| Compound | Space group | Case | experimental value | Method | Remark | Work function φ [eV] |
|---|---|---|---|---|---|---|
| AuZnGa | - | (10-10) film, about 12 Å thick (on the ordered crystal's own axes), with Cu for the outermost Au | - | r²SCAN | - | 4.61 |
| LaIrSi3 | I4mm | (100) surface, 4.3 Å film | - | PBEsol+SOC | - | 4.16 |
| RuPt4 | Immm | (001) facet, film 13.8 angstroms in thickness | - | PBE | - | 4.96 |
| WC-type tantalum carbide | P-6m2 | (11-20) facet, film 10.6 angstroms in thickness | TaC (Fm-3m): work function 3.93 eV (298 K) | PBE | - | 4.06 |
| V5S4 | I4/m | (110) facet, film 6.3 angstroms in thickness | - | AM05 | - | 3.42 |
| C54 titanium digermanide | Fddd | (001) facet, film 13.2 angstroms in thickness | - | r²SCAN | - | 4.17 |
| ordered NiGe0.5Si0.5 | P21/m | (010) facet, film 3.4 angstroms in thickness | - | r²SCAN | - | 4.69 |
| WTiO4 | Cmmm | (010) surface, 13.9 Å film | - | vdW-DF-C09 | - | 4.74 |
| PdNiGe2 | Pmn21 | (100) facet, film 3.5 angstroms in thickness | - | PBE | - | 4.81 |
| Si5CGe4 | Imm2 | (100) facet, film 5.6 angstroms in thickness | - | PBEsol | - | 4.69 |
| BiSbSTe2 | - | phosphorus substituting for tellurium (next to 2 Bi and 1 Sb) in a sheet, 12.5% P doping | - | revPBE | doubtful | 4.43 |
| beta-tungsten diphosphide | - | (010) facet, film 5.6 angstroms in thickness | - | PBEsol | - | 5.06 |
| BaFe2S4 | I4/m | (100) facet, film 10.9 angstroms in thickness | - | r²SCAN | doubtful | 4.55 |
| Au2PbP2 | Cmcm | (110) facet, film 9.5 angstroms in thickness | - | PBE | - | 4.52 |
| HfMoFe2Sb2 | R3m | (11-20) facet, film 6.3 angstroms in thickness | - | PBE | doubtful | 4.14 |
| B2 HfRu | Pm-3m | (110) surface, 11.4 Å film | - | PBE | - | 4.32 |
| LiCu2Cd | P63/mmc | (10-10) surface, 7.3 Å film | - | PBE | - | 4.21 |
| tungsten ditelluride (WTe2) | - | two-dimensional (2D) nanosheet | - | PBEsol | - | 4.43 |
| LuNi2B2C | I4/mmm | (100) surface, 3.5 Å film | - | PBE | - | 4.51 |
| α-Sn | Fd-3m | (111) surface, 11.5 Å film, hydrogen-capped | - | PBEsol+D3(BJ) | - | 4.63 |
| pyrite-type platinum dibismuthide | - | (001) facet, film 3.4 angstroms in thickness | - | PBE | - | 4.82 |
| Ti3Ta3Ru4Cu2 | P-3m1 | (10-10) surface, 7.6 Å film | - | PBE | - | 3.96 |
| TiGeSi | F222 | (110) facet, film 4.2 angstroms in thickness | - | LDA | - | 4.00 |
| Si3C | R3m | (11-20) surface, 9.9 Å film | - | LDA | - | 4.80 |
| ThCd3 | - | slab cut parallel to the (0001) plane, ca. 10 Å thick, outermost cadmium exchanged for zinc | - | r2SCAN+SOC | - | 3.37 |
| ordered Hf0.5Zr0.5AsBr | P2/m | two-dimensional (2D) nanosheet, 1L | - | LDA | - | 5.12 |
| marcasite-type RuSb2 | Pnnm | (100) surface, 15.0 Å film | - | PBE | - | 4.54 |
| GaAl2As3 | Immm | (001) facet, film 16.8 angstroms in thickness | - | PBEsol | - | 4.71 |
| molybdenum disulfide (MoS2) | - | chlorine substituting for sulfur in a sheet, 4.17% Cl doping | - | r²SCAN | doubtful | 4.30 |
| TaW | Cmmm | (010) facet, film 13.9 angstroms in thickness | - | PBEsol | - | 4.88 |
| Nb2CN | Imm2 | (100) facet, film 7.5 angstroms in thickness | - | PBE | - | 3.98 |
| GeIn2Te4 | R3m | two-dimensional (2D) nanosheet, 1L | - | rev-vdW-DF2 | doubtful | 5.32 |